Calculated properties

[r2SCAN+rVV10] hydroxylated α-Al2O3(0001), with 15.3 bridging OH per nm², reaction O-H* + (O)2SiH2* → (O)3SiH* + H2 (later ligand exchange; following O-H* + SiH2Cl2 → O-SiH2Cl* + HCl and then O-H* + O-SiH2Cl* → (O)2SiH2* + HCl; the grafted Si is bonded to two O of the surface), 1.37 nm² cell (remark: this method missed its lab check on barriers): barrier height ΔE‡ = 1.33 eV, reverse barrier height measured from the adsorbed product state = 1.63 eV